DFT results

Crystal	Symmetry	Case	Functional	Remark	Formation energy [eV atom⁻¹]
trigonal PtCuNi	No. 156	-	AM05	doubtful: it includes the strain energy of another functional's geometry	0.06
tetragonal BeHgPbSe<sub>4</sub>	No. 82	-	r2SCAN+D3(BJ)	doubtful: it includes the strain energy of another functional's geometry	-0.39
rhombohedral Cd<sub>3</sub>Hg<sub>2</sub>STe<sub>4</sub>	No. 160	-	vdW-DF3-opt2	-	-0.27
cubic ReMn<sub>2</sub>Ga	No. 225	-	r2SCAN meta-GGA	-	0.13
monoclinic CrPt<sub>3</sub>Te<sub>8</sub>	No. 12	-	r2SCAN+rVV10	doubtful: it includes the strain energy of another functional's geometry	-0.41
orthorhombic Y<sub>2</sub>ScZn<sub>6</sub>Al<sub>6</sub>	No. 69	-	r2SCAN meta-GGA	-	-0.42
monoclinic Pb<sub>3</sub>CdSeTe<sub>3</sub>	No. 8	-	r2SCAN meta-GGA	-	-0.52
Co2Ag2Cu3	Cm	-	HSE06 hybrid DFT	doubtful	0.09
rhombohedral Sc<sub>4</sub>Ir<sub>2</sub>Mg	No. 166	-	r2SCAN meta-GGA	-	-0.74
tetragonal VWFe<sub>2</sub>Co<sub>8</sub>	No. 115	-	r2SCAN meta-GGA	doubtful	0.05
Sr3SiN3	R-3	-	BLYP	doubtful: it includes the strain energy of another functional's geometry	-0.89
triclinic SnHgZn<sub>2</sub>Te<sub>2</sub>Se<sub>2</sub>	No. 1	-	r2SCAN meta-GGA	-	-0.40
orthorhombic Mg<sub>3</sub>TeSe<sub>2</sub>	No. 71	-	HSE06 hybrid DFT	-	-1.23
monoclinic Ba<sub>4</sub>Sn<sub>2</sub>Bi<sub>5</sub>	No. 10	-	r2SCAN meta-GGA	-	-0.80
monoclinic Al<sub>2</sub>TaNbO<sub>8</sub>	No. 3	-	r2SCAN meta-GGA	-	-3.19
PdIr2Si2	P-3m1	-	r2SCAN meta-GGA	-	-0.57
Ti3VAl2N2	P-3m1	P-3m1 order with 0% unlike pairs	rSCAN	doubtful: it includes the strain energy of another functional's geometry	-1.21
CuIn6Sb2	P-62c	-	DFT (PBEsol)	-	0.07
triclinic C<sub>12</sub>H<sub>12</sub>Cl<sub>12</sub>	No. 2	-	SCAN	doubtful: it includes the strain energy of another functional's geometry	-0.22
tetragonal Al<sub>5</sub>N<sub>2</sub>P<sub>2</sub>As	No. 119	-	HSE06 hybrid DFT	doubtful: it includes the strain energy of another functional's geometry	-0.72
cubic Co<sub>7</sub>Ag	No. 225	-	HSE06 hybrid DFT	-	0.00
trigonal Ga<sub>3</sub>PAsSb	No. 156	ordered P3m1 structure with 17% unlike-atom pairs	r2SCAN meta-GGA	-	-0.34
tetragonal Mg<sub>3</sub>Lu<sub>4</sub>Al	No. 123	-	SevenNet-0 (machine-learned potential)	-	-0.13
rhombohedral Pb<sub>5</sub>C<sub>2</sub>Ge<sub>3</sub>	No. 160	-	PET-OMAD-S (machine-learned potential)	-	0.90